| formula | case | theory | remark | dopant or impurity segregation energy, bulk Cu substitutional site as zero (negative if trapped) [eV] |
|---|---|---|---|---|
| Co at the Σ7 symmetric tilt GB with (321) boundary plane and [1̄11] rotation axis in fcc Cu | substituting for Cu 3.5 Å from the boundary plane, one solute atom per 0.96 nm² | r2SCAN | this method missed its lab check | 0.00 |